First-principles data

crystal	symmetry	system	theory	remark	ΔE_sub [eV]
rhombohedral ordered Cs2S0.5Se0.5	#166	nitrogen incorporated on the sulfur sublattice, 1 in 4	r2SCAN	doubtful	5.59
tetragonal Zr2Si	#140	sodium incorporated on the silicon sublattice, 1 in 8	optB86b-vdW	doubtful: it includes the strain energy of another functional's geometry	5.05
rhombohedral LaCr6S8	#148	selenium incorporated on the sulfur sublattice (3-fold site), 1 in 16	HSE06	-	0.78
orthorhombic MoRu4Ni3	#25	cobalt incorporated on the ruthenium sublattice (next to 4 Mo, 4 Ni and 4 Ru), 1 in 16	PET-OMat-S (machine-learned potential)	-	0.09
Ti3Pt	Pm-3n	Zn substituting for Pt, 1 in 8	PBEsol	-	2.09
rock-salt YP	-	tellurium incorporated on the phosphorus sublattice, 1 in 16	LDA	doubtful: it includes the strain energy of another functional's geometry	0.22
ZrGeO4	I41/a	B substituting for Ge, 1 in 8	LDA	doubtful: it includes the strain energy of another functional's geometry	1.67
Ti3InS6	R-3	Al substituting for In, 1 in 4	r2SCAN+rVV10	-	-0.33
CdP2	Pna21	Li substituting for Cd, 1 in 8	r2SCAN	-	0.21
tetragonal ScTi2Co3	#123	iron incorporated on the cobalt sublattice (13-fold site), 1 in 12	r2SCAN	doubtful	0.63
orthorhombic ZrTe5	#63	tin incorporated on the zirconium sublattice, 1 in 6	BEEF-vdW	doubtful	3.47
monoclinic Cd3Zn5S2Te6	#8	gallium incorporated on the cadmium sublattice (next to 1 S and 3 Te), 1 in 6	r2SCAN+rVV10	doubtful: it includes the strain energy of another functional's geometry	0.93
GeSi5C5Sn	Pm	Bi substituting for Sn, 1 in 4	HSE06	doubtful: it includes the strain energy of another functional's geometry	2.69
monoclinic SnPtS3Se	#12	aluminum incorporated on the platinum sublattice, 1 in 8	r2SCAN	-	-0.73
rhombohedral Ca2AgO6I	#146	platinum incorporated on the silver sublattice, 1 in 4	PBEsol	doubtful	2.10
PtCoO2	R-3m	Cd substituting for Co, 1 in 7	PBEsol	-	2.53
rhombohedral ordered Ge0.8125Si0.1875	#160	bismuth incorporated on the germanium sublattice (site 9 of 13), 1 in 39	HSE06	-	1.69
rhombohedral FeCo3PtNi3	#166	manganese incorporated on the iron sublattice, 1 in 4	r2SCAN	-	-0.22
hexagonal Mn2Ge	#194	gallium incorporated on the manganese sublattice (11-fold site), 1 in 24	r2SCAN	-	1.08
monoclinic TiSn3S6Se2	#5	iodine incorporated on the selenium sublattice, 1 in 4	r2SCAN	-	-0.13
cubic LiCu2Si	#225	silver incorporated on the copper sublattice, 1 in 16	MACE-MPA-0 (machine-learned potential)	-	0.54
D022 TaPd3	I4/mmm	Y substituting for Pd (site 2 of 2), 1 in 27	PET-OMat-S (machine-learned potential)	-	1.46
tetragonal YCuOSe	#129	lithium incorporated on the copper sublattice, 1 in 8	vdW-DF3-opt1	doubtful: it includes the strain energy of another functional's geometry	-1.92
monoclinic Gd5Se2O10Br3	#12	indium incorporated on the selenium sublattice, 1 in 4	PBEsol	doubtful: the run may have ended in a false, metastable or unconverged electronic or spin state	0.74